Calculated properties

According to PBE+D3(BJ), a 2D sheet of Bi2SSe2 (bilayer, parallel stacking, Se over S) has an IP of 5.60 eV.
At the PBEsol level, Hf2ZrCN2 (P3m1) shows an a-axis length of 3.223 Å, a length of lattice vector c of 7.883 Å, a mass density of 11.43 g cm⁻³, an average nearest-neighbor distance ⟨d_NN⟩ of 2.249 Å and a N–neighbour distance averaged over the 6 closest atoms of 2.283 Å.
According to WC, TaAsP (P4/mmm) (1/1 superlattice) has an electronic DOS in a window of about ±0.4 eV centered on the Fermi energy of 0.438 states/eV per atom.
According to LDA, H2Cd2O2BrCl (P3m1) (1/1 superlattice) has an effective mass of electrons of 0.26 m_0.
At the PBE level, TiVCN (P4/mmm) shows an electronic DOS in a window of about ±0.4 eV centered on the Fermi energy of 0.532 states/eV per atom.
According to LDA, a 2D sheet of VSSe (2L, parallel orientation, Se eclipsing Se) has an electronic DOS in a window of about ±0.2 eV centered on the Fermi energy of 0.726 states/eV per atom, a spin polarization around the Fermi energy of 0.91 % and a maximum local spin moment of 0.441 μ_B.
At the PW91 level, NaLiClI (R3m) (remark: doubtful: it includes the strain energy of another functional's geometry) shows a formation energy per atom of -1.58 eV atom⁻¹.
At the PBEsol level, Co2PdPtNi4 (P2/m) (1/1 superlattice) shows a net spin moment of 0.85 Bohr magnetons per atom.
According to PBEsol, V3Mn3Pb2 (P-6m2) has a mean atomic volume of 14.8 A^3/atom.
At the MACE-MPA-0 (machine-learned potential) level, HfCrCN (P3m1) (remark: not the ground state) shows a Hill shear modulus of 78.44 GPa, a Hill Young's modulus E_H of 198.3 GPa, a C11 of 252.9 GPa, a C12 of 59.33 GPa, a C13 of 65.36 GPa and a C33 of 403.6 GPa.
According to PBEsol, MgCu2-type ZrV2 has an electronic DOS in a window of about ±0.4 eV centered on the Fermi energy of 1.805 states/eV per atom.
At the PBEsol level, ScGaInN3 (Pm) (1/1 superlattice) shows a mean atomic volume of 13.7 A^3/atom.
According to PBEsol, ordered Cd0.5Hg0.5Se (P3m1) (3/3 superlattice) has a mean atomic volume of 28.6 A^3/atom.
According to r2SCAN, Sc2ZrAs2Se2 (Pmmm) (remark: doubtful: it includes the strain energy of another functional's geometry) has a formation energy per atom of -1.47 eV atom⁻¹.
At the PBE+D3 level, MgCdO2 (P-4m2) shows an effective mass of electrons of 0.21 m_0.
At the PBEsol level, Pt3PdSi4 (Pm) shows a formation energy per atom of -0.71 eV atom⁻¹.
According to RPBE, Ba2AgAuBi2 (P-6m2) (1/1 superlattice) has a speed of sound (shear waves, polycrystal) of 1.620 km s⁻¹ and a Debye temperature from elastic constants of 163.1 K.
According to PBEsol, TiSnO4 (Pmma) (2/2 superlattice) has a mean electronic dielectric constant ε_∞ of 5.260 and an orientationally averaged refractive index in the long-wavelength limit of 2.293.
At the r2SCAN level, InZnSiN3 (Cc) shows an effective mass of electrons of 0.25 m_0.
At the rev-vdW-DF2 level, a 2D sheet of InSe (indium monoselenide) (bilayer, 180° twist, Se on top of In) shows an IP of 5.89 eV.
At the PBEsol level, NbMoCr2Al2C2 (P3m1) (1/1 superlattice) shows an electronic DOS in a window of about ±0.4 eV centered on the Fermi energy of 0.661 states/eV per atom.
At the PET-MAD-S 1.6 (machine-learned potential) level, InBPSb (P3m1) shows a Debye temperature from elastic constants of 333.2 K.
According to AM05, NaBiTe2 (I4_1/amd) has a formation energy per atom of -0.49 eV atom⁻¹.
At the LDA level, a 2D sheet of SrPbPI (bilayer, 180° twist, Pb on top of P) (remark: doubtful) shows a work function φ of 6.14 eV.
According to rev-vdW-DF2, MoReS2TeSe (Pm) (1/1 superlattice) has a mean atomic volume of 20.3 A^3/atom.
At the PBE+D3 level, antifluorite sodium oxide shows a calculated band gap of 2.03 eV.
According to PBEsol, Fe2NiB3 (Cmcm) has a net spin moment of 0.22 Bohr magnetons per atom.
At the PBE level, PdPtNi2Ge4 (Pm) (1/1 superlattice) shows a calculated band gap of 0.00 eV.
According to rev-vdW-DF2, a sheet of GeBi2Te4 (two layers, turned 180°, Te over Bi) (remark: doubtful) has a work function φ of 4.45 eV.
According to PBE, CdHgZnS3 (P3m1) has a formation energy per atom of -0.53 eV atom⁻¹.
At the MACE-MPA-0 (machine-learned potential) level, YScIn2N4 (Cm) shows a mean atomic volume of 13.1 A^3/atom.
According to SCAN, PdPtGeSi (Pm) (1/1 superlattice) (remark: doubtful: it includes the strain energy of another functional's geometry) has a formation energy per atom of -0.63 eV atom⁻¹.